DFT-r2SCAN gives Sn-site Sb (site 3 of 6) in Sn6GeSi5 (space group Pm) (1 of 12 replaced) an a-axis length of 7.380 Å, a unit cell dimension b of 4.273 Å, a c-axis length of 10.44 Å, an average of the 4 shortest interatomic distances from the doping site of 2.822 Å and a change in average atomic volume of 0.269 %.
HSE06+BSE gives beta-lutetium borate (remark: doubtful) a binding energy of the lowest Q = 0 exciton of 1.275 eV, an energy of the first bright exciton of 6.149 eV and a BSE refractive index at 589 nm of 1.882.
GAM predicts that a (100) slab of SrCa2Zn2 (approximately 9 Å thick, indexed in the unit cell of the ordered structure) has an average DOS within approximately ±0.2 eV of the Fermi level of 0.897 states/eV per atom.
r²SCAN+rVV10 gives Ba3SiI2 (space group Fddd) a computed maximum gap around the Fermi energy of 0.275 eV and a computed gap between the highest occupied and lowest unoccupied levels of 0.275 eV.
DFT-HSE06 predicts that a neutral Sn interstitial in Mg3Ga2SnO8 (space group Cm) (supercell of 28 atoms) has a max. displacement of host atoms of 1.279 Å.
TM predicts that a sheet of ZrTiSnS6 has an E_vac − E_CBM of 5.9 eV.
TASK predicts that a 2D sheet of ordered SnS1.5Se0.5 (space group C2/m) (2 layers thick) has an ionization potential of 6.7 eV.
DFT-PBEsol gives the (100) surface of ZrWSi (space group Pnma) (10.4 Å slab) an average DOS within approximately ±0.2 eV of the Fermi level of 0.671 states/eV per atom.
DFT-HSE06 gives a (100) slab of HfNb2Si2 (roughly 10 angstroms thick, using the ordered phase's crystallographic axes, outermost niobium atoms replaced by titanium) an average DOS within approximately ±0.2 eV of the Fermi level of 0.375 states/eV per atom, a near-EF spin polarization of 4.49 % and a maximum local spin moment of 0.867 Bohr magnetons.
optB88-vdW predicts that Y3MnAl3Ge2 (space group P-62m) (remark: not the ground state; doubtful: it includes the strain energy of another functional's geometry) has a ΔEf of -0.7 eV/atom.
DFT-HSE06 predicts that the (010) surface of LiTlZnSe2 (space group C2/m) (8.3 Å slab) has an avg. NN distance rNN of 2.538 Å, a slab thickness between the outermost nuclei of 6.781 Å and a shortest nearest-neighbor distance of 2.359 Å.
GAM gives the (001) surface of Ag2Zn3Ga2 (space group C2/m) (13.0 Å slab) an average DOS within approximately ±0.2 eV of the Fermi level of 0.268 states/eV per atom.
DFT-PBEsol predicts that a neutral missing Al atom (site 2 of 3) in ordered Ga0.5Al0.5As (space group P3m1) (48-atom cell, μi = μi(pure element)) (remark: doubtful) has a formation energy of 3.7 eV.
MACE-MPA-0 (machine-learned potential) predicts that a neutral As-on-Au antisite defect in SrAuAs (space group P-6m2) (24-atom cell, μi = μi(pure element)) has a formation energy of 0.9 eV.
DFT-HSE06 gives Cd2ZnTe3 (space group Cc) a computed maximum gap around the Fermi energy of 1.693 eV and a computed gap between the highest occupied and lowest unoccupied levels of 1.693 eV.
DFT-r2SCAN predicts that TaW2 (space group P6_3/mmc) has a ΔEf of 0.1 eV/atom.